PBEsol gives Cr4Ru (I4/m) (-1% biaxial strain in the (100) plane) a cell volume per atom of 11.5 Å³/atom.
DD-r²SCANH predicts that AlInO$_3$ (R3c) (-1.5% biaxial strain in the (0001) plane, other dimensions held) has a theoretical band gap E$_g$ of 5.59 eV.
HSE06 predicts that NiV$_{11}$ (Immm) has a theoretical band gap E$_g$ of 0.00 eV.
PBEsol predicts that Pb$_3$SeTe$_5$Zn$_3$ (Cm) has a heat of formation of -0.29 eV/atom.
EAM (force field) gives WAl5 (R32) (+2% biaxial strain in the (10-10) plane) a strain-induced change in total energy of 5.124 meV/atom and an average in-plane stress (σ$_{xx}$ + σ$_{yy}$)/2 (tensile > 0) of 2.276 GPa.
MS-PBEl gives Ca$_2$O$_6$TaZr (R3) (remark: doubtful: it includes the strain energy of another functional's geometry) a heat of formation of -2.97 eV/atom.
HSE06 predicts that AuScSn (P$\bar{6}$m2) (remark: doubtful: it includes the strain energy of another functional's geometry) has a heat of formation of -0.66 eV/atom.
MS-B86bl gives La5Sb4As (Immm) a theoretical band gap E$_g$ of 0.00 eV.